Computed values

HSE06 run on Yb2O3 in Ia-3 finished: calculated band gap = 4.61 eV [measured: band gap 5.2 eV]
r2SCAN run on Sc7In in Fm-3m finished: unscreened Drude plasma frequency ħω_p = 2.34 eV, lowest-energy plasmon = 12.87 eV, quasi-static Q_LSPR (−ε_1/ε_2) at 633 nm = 0.62, percentage of solar radiation absorbed by an opaque slab = 40 %, T_lum (film thickness 10 nm) = 40 %, average imaginary part of the interband relative permittivity (800–2500 nm) = 46